[HSE] Sc₇Co₂S₂ (010) surface (Imm2, orthorhombic), thickness t = 6.8 Å (remark: doubtful: it includes the strain energy of another functional's geometry): γ_surf = 1.9 J/m2